DFT results

| Crystal | Space group | Case | Theory | Remark | Result |
|---|---|---|---|---|---|
| reaction of the OH⁻ anion with Si(OH)F₂–OSiH₃ (model compound for SiO₂) that cleaves the Si–O linkage in water | - | 1 extra explicit H2O, etchant concentration 1 mol/L, stepwise via adduct | ωB97M-V/C-PCM//B3LYP-D4 | this method missed its lab check; with so few waters the separated reactants lie too high, so the etchant seems too reactive | Gibbs energy of the reactant complex relative to the separated reactants (25 °C) -77.3 kJ/mol; Gibbs energy of the first transition state relative to the separated reactants (Si-O forms and 2 H transfers, 25 °C) -19.0 kJ/mol; Gibbs energy of the intermediate relative to the separated reactants (adduct, 25 °C) -101.1 kJ/mol; Gibbs energy of the second transition state relative to the separated reactants (Si-O breaks and H transfer, 25 °C) -42.8 kJ/mol; Gibbs energy of the product complex relative to the separated reactants (25 °C) -92.0 kJ/mol |
| the reaction Rh(MeCp)(chd)* → Rh(cyclo[CH2CHCHCHCHCH])(MeCp)* + H* on Rh(211) precovered with 1.7 (MeCp) per nm² | - | 1.78 nm² cell, chd: 1,3-cyclohexadiene | RPBE//rev-vdW-DF2 | the layer has a lower arrangement that the search missed; the barrier may be too high, as the path starts above the reactants' lowest state; the saddle has no imaginary mode on a rigid slab; DFT didn't follow the whole path | energy of the transition state relative to the gas-phase reactant 2.39 eV |
| amorphous In-Ga-Zn oxide (In:Ga:Zn = 2:3:1) | - | O atom (bonded to 3 In; to 4 In without the defect; 3.41 Å from the defect) at an O vacancy (charge 0; the missing O was bonded to 1 In and 2 Ga; nearest metals Ga at 1.6 Å, In at 1.7 Å, Ga at 2.8 Å, Ga at 3.2 Å and Ga at 3.6 Å) | LAK on r²SCAN geometries | such values missed their lab check; a learned potential made the glass; includes a lasting rearrangement of the glass | quadrupole coupling C_Q of ¹⁷O 1.75 MHz |
| Ga₃AlP₄ | P4̄3m, #215 | Ag on the Al site, ordered alloy | HSE06 | not converged with the cell's size; less sure for a partly filled d or f shell; a charge may not be stable | transition level above valence band (+1/0) 0.01 eV; transition level below conduction band (+1/0) 2.27 eV |
| the gas-phase dissociative electron attachment e⁻ + Y(OEt)3 → Y(OEt)2 + OEt⁻ | - | - | r²SCAN-D4//ωB97X-D3(BJ) | not checked against measurements | thermochemical threshold energy at 0 K 2.95 eV |
| HfO₂, tetragonal, S.G. P42/nmc, cation sites 6.25% Y and 6.25% V | - | zero stress, one Hf₂₈Y₂V₂O₆₄ special quasirandom structure (SQS) | r²SCAN+rVV10 | not checked against measurements; the tetragonal cell is distorted, and is tetragonal only on average | shortest edge of the pseudocubic cell 5.059 Å; middle edge of the pseudocubic cell 5.077 Å; longest edge of the pseudocubic cell 5.197 Å |
| W | Im-3m | K migration by the vacancy mechanism, on W's site, paired with a vacancy of W | r2SCAN | not checked against measurements | migration barrier (in all three dimensions) 2.53 eV; top of the highest hop in which the guest moves (above the lowest guest-vacancy pair) 0.02 eV; solute-vacancy binding energy (positive if they attract) 1.42 eV |
| yttrium and vanadium co-doped o-HfO₂ (Pbcn), dopant contents 9.38% Y and 9.38% V of cation sites | - | zero stress, one Hf₂₆Y₃V₃O₆₄ special quasirandom structure (SQS) | r2SCAN | not checked against measurements | shortest edge of the pseudocubic cell 4.907 Å; middle edge of the pseudocubic cell 5.202 Å; longest edge of the pseudocubic cell 5.723 Å |